We ran HSE06 on r2SCAN geometries on a Ga atom (bonded to 5 O; 3.80 Å from the defect) at an O vacancy holding two H (charge +2; as one H on metal and a hydroxyl; the missing O was bonded to 1 Ga and 3 Zn; nearest metals Ga at 1.7 Å, Zn at 2.1 Å, Zn at 2.2 Å, Zn at 2.7 Å and Ga at 3.0 Å) in amorphous In-Ga-Zn oxide (In:Ga:Zn = 1:3:2) (remark: such values missed their lab check; a learned potential made the glass; includes a lasting rearrangement of the glass) and found that its quadrupole interaction constant C_Q of the ⁷¹Ga nucleus is -17.7 MHz.